We ran r2SCAN ΔSCF on r2SCAN+rVV10 geometries on a surface Zn atom (bonded to 3 O, and to N of the adsorbate; 1.3 Å below the adsorbate-free surface's top heavy atom) beside intact adsorbed trisilylamine on hydroxyl-terminated wurtzite ZnO(0001) with bridging OH at a surface density of 5.6 nm⁻² (at a coverage of 0.92/nm²) (remark: its lab check passed, but had no case like this; the slab has an unscreened polarization field; the slab's own field lowers the top's lines by roughly 0.2 eV against the substrate's; at best metastable, as a reacted form is lower; a bond of the surface opens) and found that its Zn 2p3/2 core-level shift with respect to the substrate line is 0.45 eV and its Zn 2p3/2 initial-state shift vs. the substrate line is 0.47 eV.
When a surface Zn atom (bonded to 5 O; 3.2 Å below the adsorbate-free surface's top heavy atom) beside the adsorbed product of the step O-H* + O-AlMeCl* → (O)2AlCl* + CH4 (earlier: AlMe2Cl monomer binds at O-H and loses Me as CH4) on amorphous InGaZnO4 bearing 6.9 OH groups per square nanometer (at a coverage of 0.86/nm²) is calculated with PBEsol ΔSCF on r2SCAN+rVV10 geometries (remark: its lab check passed, but had no case like this; one small patch, and a learned potential made the glass; the surface is metastable, as it has a lower form; the product may have lower forms), the Zn 2p3/2 core-level shift with respect to the substrate line is 0.19 eV.